First-principles data

[HSE06@PBE] Sn3CdO4 in P4mm, lattice fixed to that of MgSn3O4: computed band gap = 0.64 eV